Computed values

Cs3PbIn3Br8 (R-3m)
functional: r2SCAN+rVV10
atomic volume: 42.8 A^3/atom

AlCuPtPd (No. 216)
functional: r²SCAN
Fermi-level density of states g(EF) in the presence of SOC: 0.37 per eV per atom

La4GeAsSe2 (P2/m)
functional: r2SCAN+rVV10
formation energy per atom: -1.91 eV/atom

AlZn₂Sc (No. 63)
functional: r²SCAN
density of states at the Fermi level: 0.40 per eV per atom

Nb2Co4Zn3 (C2/m)
functional: r²SCAN
ρλ product along the least favorable axis: 54.4 ×10⁻¹⁶ Ω m²

SnYbLa₂O₆ (No. 148)
functional: HSE
theoretical E_gap: 1.49 eV

C₁₄H₁₄FeO₇ (No. 4)
functional: HSE
theoretical lowest direct bandgap: 4.62 eV
theoretical band-gap energy (incl. SOC): 4.62 eV

Sr3Ca2(PO4)3F (P1)
functional: r²SCAN
DOS effective mass md* of the conduction band: 0.51 m0
NC (300 K): 9.2e+18 cm⁻³
energy of the next conduction band above the lowest one: 0.85 eV
effective mass (holes): 20 m0
hole DOS mass mdh: 12 m0
effective valence band density of states (300 K): 1.1e+21 cm⁻³

InRh₃Y₄ (No. 123)
functional: r²SCAN
yttrium 4d density of states at the Fermi energy per eV per yttrium atom: 0.42
rhodium 4d density of states at the Fermi energy per eV per rhodium atom: 0.50
indium 5s density of states at the Fermi energy per eV per indium atom: 0.038
indium 5p density of states at the Fermi energy per eV per indium atom: 0.48

Cu₂SrSb₂O₄Se₂ (No. 139)
functional: r2SCAN+rVV10
reflectivity (450 nm): 19 %
reflectivity (550 nm): 14 %
reflectivity (633 nm): 6 %
reflectivity (650 nm): 6 %

KMgTiCl6 (C2/c)
functional: r2SCAN+U+rVV10
atomic volume: 26.6 A^3/atom

Hg₂RbFr₂F₇ (No. 139)
functional: r²SCAN
average electron effective mass: 0.48 m0